First-principles data

According to DFT (PBEsol), I substituting for Se in Cs2AgNbSe4 [C2/c] (1 in 16) has a ΔE_sub of 0.87 eV.

According to DFT-LDA, a (100)-oriented surface of bismuth indium selenide (BiInSe3) [Pnma] (9.8 Å thick) (remark: doubtful: it includes the strain energy of another functional's geometry) has a surface energy σ of 0.43 J m⁻².

According to r2SCAN+SOC, a (0001)-oriented surface of TaZn3 intermetallic [P63/mmc] (11.1 Å thick) has an electron work function of 4.28 eV.

According to r2SCAN meta-GGA, the point defect La(i)[0] in La3Ru2Zn9 intermetallic [C2/m] (simulation box of 28 atoms) has a DOS near EF (about ±0.4 eV) of 0.624 states/eV per atom.

According to DFT (PBEsol), niobium tungsten chromium carbide (Nb2WCrC2) [P4mm] has a min. optical phonon freq. at Γ (imag. as negative) of 123.4 cm-1.

According to N12, PtInGa intermetallic [F-43m] has a computed bandgap of 0.00 eV.

At the HSE06 hybrid DFT level, a nanosheet of tantalum cobalt telluride (TaCoTe5) [Cmcm] (1 ML) (remark: doubtful: it includes the strain energy of another functional's geometry) shows a formation energy per atom of -0.26 eV atom⁻¹.

According to HSE06 hybrid DFT, the (11-20) surface of Ta4SnC2As [P-6m2] (8.1 Å film) (remark: doubtful) has a DOS near EF (about ±0.2 eV) of 0.347 states/eV per atom.

According to r2SCAN meta-GGA, the point defect v(Al)[0] in YScPt4Al2 intermetallic [P-6m2] (simulation box of 32 atoms) has a DOS near EF (about ±0.4 eV) of 0.467 states/eV per atom.

At the mBEEF level, Rh2Co intermetallic [P-3m1] shows a computed bandgap of 0.00 eV.

According to r2SCAN meta-GGA, a (001)-oriented surface of Ca8Mg2Rh intermetallic [C2/m] (20.1 Å thick) has an electron work function of 2.87 eV.

According to OFR2, the (110) surface of YCuSi3 [P2/m] (8.4 Å film) has an electron work function of 3.91 eV.

According to HISS, a nanosheet of ordered HfS1.5Se0.5 [P21/m] (1 ML) has a computed bandgap of 2.05 eV.

According to HISS, a (110)-oriented surface of Ag9Cu intermetallic [P4/m] (4.5 Å thick) has a computed bandgap of 0.00 eV.

According to HSE06 hybrid DFT, a (110)-oriented surface of potassium manganese hydride (K2MnH6) [Fm-3m] (8.6 Å thick) has a largest on-site spin moment of 2.672 μB.

At the r2SCAN meta-GGA level, a (11-20)-oriented surface of Fr2HCl [R-3m] (14.2 Å thick) shows a surface energy σ of 0.19 J m⁻².

At the vdW-DF3-opt1 level, a (010)-oriented surface of MgPd6Zn5 intermetallic [Cmmm] (18.4 Å thick) (remark: doubtful: it includes the strain energy of another functional's geometry) shows a surface energy σ of 1.65 J m⁻².

According to DD-r2SCANH, the point defect v(O)[0] (site 3 of 6) in CsP2H3O6 [P-1] (simulation box of 24 atoms) has a computed largest gap near EF of 7.716 eV and a computed gap between the highest occupied and lowest unoccupied levels of 7.716 eV.

At the r2SCAN-L level, P substituting for O (site 1 of 3) in Mg5ZnO6 [R32] (1 in 24) (remark: doubtful: it includes the strain energy of another functional's geometry) shows a ΔE_sub of 8.47 eV.

According to HSE06 hybrid DFT, the point defect Pd(Pt)[0] in Mg2PtPd intermetallic [Cmmm] (32-atom host supercell, chemical potentials taken from the elemental phases) (remark: doubtful: it includes the strain energy of another functional's geometry) has an E_form of 0.26 eV.

At the PBEsol+SOC level, a (100)-oriented surface of plutonium manganese silicide (PuMn2Si2) [I4/mmm] (3.8 Å thick) (remark: doubtful) shows a total magnetic moment per atom of 0.20 μB per atom.

According to r2SCAN meta-GGA, the point defect S(P) (site 2 of 2) in Ga3Al2P3Sb2 [Cm] (substituted fraction x = 1/9) has an a-axis lattice constant of 6.990 angstrom, a length of lattice vector b of 20.27 angstrom, a c-axis lattice parameter of 4.114 angstrom, a mean dopant–neighbour distance over the 4 closest atoms of 2.482 angstrom and a relative change in mean atomic volume of 0.389 %.

At the HSE06 hybrid DFT level, barium phosphide (BaP3) [C2/m] shows an a-axis lattice constant of 11.71 angstrom, a length of lattice vector b of 7.678 angstrom, a c-axis lattice parameter of 4.752 angstrom, a density of 3.873 g/cm3, an average nearest-neighbour interatomic distance of 2.436 angstrom and a β (conventional cell) of 112.5 °.

According to r2SCAN+rVV10, the point defect Co(Ni) in chromium nickel boride (Cr2NiB2) [Immm] (substituted fraction x = 1/7) has a ΔE_sub of 0.16 eV.